- CdTmCsTe₃ in Cmcm, No. 63: r²SCAN+rVV10 stiffness matrix element C44 9.7 GPa, stiffness matrix element C55 18.7 GPa, stiffness matrix element C66 14.8 GPa
- Ir₄MnW₃ in I4/mmm, No. 139: r²SCAN stiffness matrix element C11 466 GPa, stiffness matrix element C12 253 GPa, stiffness matrix element C13 223 GPa, stiffness matrix element C33 545 GPa, stiffness matrix element C44 201 GPa, stiffness matrix element C66 252 GPa
- ZnNiTb in P6̄2m, No. 189: r²SCAN stiffness matrix element C11 133 GPa, stiffness matrix element C12 69.6 GPa, stiffness matrix element C13 80.6 GPa, stiffness matrix element C33 127 GPa, stiffness matrix element C44 40.8 GPa
- Sc₄SrO₆ in Cmcm, No. 63: r²SCAN stiffness matrix element C11 306 GPa, stiffness matrix element C12 103 GPa, stiffness matrix element C13 88.6 GPa, stiffness matrix element C22 270 GPa, stiffness matrix element C23 109 GPa, stiffness matrix element C33 256 GPa
- SrGeO₃ in P1̄, No. 2: r²SCAN stiffness matrix element C45 2.0 GPa, stiffness matrix element C46 -1.3 GPa, stiffness matrix element C56 10.3 GPa
- ScAgCa₂Se₄ in P2/m, No. 10: r²SCAN stiffness matrix element C11 106 GPa, stiffness matrix element C12 35.3 GPa, stiffness matrix element C13 42.1 GPa, stiffness matrix element C22 107 GPa, stiffness matrix element C23 41.4 GPa, stiffness matrix element C33 97.1 GPa
- BaCuO2(O2) in P-1: r²SCAN stiffness matrix element C45 -8.2 GPa, stiffness matrix element C46 -1.0 GPa, stiffness matrix element C56 -2.0 GPa
- K3HoV2O8 in P-3m1: r²SCAN stiffness matrix element C11 120 GPa, stiffness matrix element C12 32.1 GPa, stiffness matrix element C13 19.8 GPa, stiffness matrix element C33 78.5 GPa, stiffness matrix element C44 14.4 GPa, stiffness matrix element C14 -5.9 GPa
- ScGeO in P4/nmm, No. 129: r²SCAN stiffness matrix element C11 212 GPa, stiffness matrix element C12 100 GPa, stiffness matrix element C13 41.3 GPa, stiffness matrix element C33 193 GPa, stiffness matrix element C44 23.4 GPa, stiffness matrix element C66 117 GPa
- Pd4Au3Sb in I4/mmm: r²SCAN (remark: elastically unstable) stiffness matrix element C11 243 GPa, stiffness matrix element C12 82.0 GPa, stiffness matrix element C13 140 GPa, stiffness matrix element C33 211 GPa, stiffness matrix element C44 41.4 GPa, stiffness matrix element C66 -4.1 GPa
- Y₆As₃PSe₂ in C2/m, No. 12: r²SCAN stiffness matrix element C11 188 GPa, stiffness matrix element C12 29.0 GPa, stiffness matrix element C13 32.9 GPa, stiffness matrix element C22 157 GPa, stiffness matrix element C23 67.3 GPa, stiffness matrix element C33 150 GPa
- VPt5 in Cmmm: r²SCAN stiffness matrix element C44 98.2 GPa, stiffness matrix element C55 134 GPa, stiffness matrix element C66 117 GPa
- MnCsP₄O₁₂ in P2₁, No. 4: r²SCAN+U stiffness matrix element C11 67.5 GPa, stiffness matrix element C12 20.6 GPa, stiffness matrix element C13 29.2 GPa, stiffness matrix element C22 80.7 GPa, stiffness matrix element C23 14.9 GPa, stiffness matrix element C33 52.8 GPa
- IrY₄TeSe₂ in P2/m, No. 10: r²SCAN+rVV10 stiffness matrix element C11 116 GPa, stiffness matrix element C12 43.3 GPa, stiffness matrix element C13 43.4 GPa, stiffness matrix element C22 124 GPa, stiffness matrix element C23 54.2 GPa, stiffness matrix element C33 106 GPa
- ZnSrBa in P4/mmm, No. 123: r²SCAN stiffness matrix element C11 36.3 GPa, stiffness matrix element C12 9.2 GPa, stiffness matrix element C13 8.8 GPa, stiffness matrix element C33 27.6 GPa, stiffness matrix element C44 10.0 GPa, stiffness matrix element C66 12.7 GPa
- ScAsTe in Pnma, No. 62: r²SCAN stiffness matrix element C11 136 GPa, stiffness matrix element C12 59.5 GPa, stiffness matrix element C13 39.0 GPa, stiffness matrix element C22 134 GPa, stiffness matrix element C23 39.9 GPa, stiffness matrix element C33 120 GPa
- ordered BaIn₁.₅Ga₀.₅ in Cm, No. 8: r²SCAN stiffness matrix element C46 -1.9 GPa
- Ta₃B₄ in Immm, No. 71: r²SCAN stiffness matrix element C44 262 GPa, stiffness matrix element C55 210 GPa, stiffness matrix element C66 266 GPa
- Sn₃HgSbAs in P2₁/m, No. 11: r²SCAN+rVV10 stiffness matrix element C44 11.9 GPa, stiffness matrix element C55 10.2 GPa, stiffness matrix element C66 44.8 GPa, stiffness matrix element C15 -0.6 GPa, stiffness matrix element C25 2.9 GPa, stiffness matrix element C35 -2.5 GPa
- Pt₂BaSi₂ in C2/c, No. 15: r²SCAN stiffness matrix element C11 147 GPa, stiffness matrix element C12 88.5 GPa, stiffness matrix element C13 78.6 GPa, stiffness matrix element C22 138 GPa, stiffness matrix element C23 110 GPa, stiffness matrix element C33 183 GPa
- AuMg₃Y₄ in P4/mmm, No. 123: r²SCAN stiffness matrix element C11 80.4 GPa, stiffness matrix element C12 42.9 GPa, stiffness matrix element C13 41.1 GPa, stiffness matrix element C33 61.1 GPa, stiffness matrix element C44 39.8 GPa, stiffness matrix element C66 41.5 GPa
- Zr₇As₄ in C2/m, No. 12: r²SCAN stiffness matrix element C46 7.5 GPa
- C11H19NO4 in P1: r²SCAN+rVV10 stiffness matrix element C44 8.7 GPa, stiffness matrix element C55 9.3 GPa, stiffness matrix element C66 14.0 GPa, stiffness matrix element C14 -0.8 GPa, stiffness matrix element C15 -1.0 GPa, stiffness matrix element C16 9.9 GPa
- Ir₃RuLa₂Ge₄ in P4̄m2, No. 115: r²SCAN stiffness matrix element C11 226 GPa, stiffness matrix element C12 128 GPa, stiffness matrix element C13 122 GPa, stiffness matrix element C33 227 GPa, stiffness matrix element C44 56.2 GPa, stiffness matrix element C66 39.8 GPa
- ZnCuHf₂ in Fm3̄m, No. 225: r²SCAN stiffness matrix element C11 164 GPa, stiffness matrix element C12 114 GPa, stiffness matrix element C44 67.3 GPa
- SrPd3Sn2 in P6/mmm: r²SCAN stiffness matrix element C11 123 GPa, stiffness matrix element C12 58.9 GPa, stiffness matrix element C13 78.0 GPa, stiffness matrix element C33 204 GPa, stiffness matrix element C44 43.3 GPa
- TiTaTe4 in P2/m: r²SCAN+rVV10 stiffness matrix element C11 95.0 GPa, stiffness matrix element C12 21.9 GPa, stiffness matrix element C13 13.5 GPa, stiffness matrix element C22 98.0 GPa, stiffness matrix element C23 13.6 GPa, stiffness matrix element C33 37.1 GPa
- SnLa₅Te₄ in I4/m, No. 87: r²SCAN+rVV10 stiffness matrix element C11 127 GPa, stiffness matrix element C12 31.5 GPa, stiffness matrix element C13 13.2 GPa, stiffness matrix element C33 151 GPa, stiffness matrix element C44 15.8 GPa, stiffness matrix element C66 33.2 GPa
- VN3S2Cl2 in P-1: r²SCAN+rVV10 stiffness matrix element C44 8.9 GPa, stiffness matrix element C55 6.9 GPa, stiffness matrix element C66 18.2 GPa, stiffness matrix element C14 1.9 GPa, stiffness matrix element C15 -1.4 GPa, stiffness matrix element C16 3.1 GPa
- C₉H₁₀EuN₃O₉ in P1̄, No. 2: r²SCAN+rVV10 stiffness matrix element C45 3.0 GPa, stiffness matrix element C46 -0.8 GPa, stiffness matrix element C56 -0.4 GPa
- BaRuSn3 in I4mm: r²SCAN stiffness matrix element C11 80.2 GPa, stiffness matrix element C12 65.9 GPa, stiffness matrix element C13 50.5 GPa, stiffness matrix element C33 102 GPa, stiffness matrix element C44 22.2 GPa, stiffness matrix element C66 35.1 GPa
- TiAgIn in Cmcm: r²SCAN stiffness matrix element C11 156 GPa, stiffness matrix element C12 70.6 GPa, stiffness matrix element C13 57.0 GPa, stiffness matrix element C22 159 GPa, stiffness matrix element C23 61.5 GPa, stiffness matrix element C33 199 GPa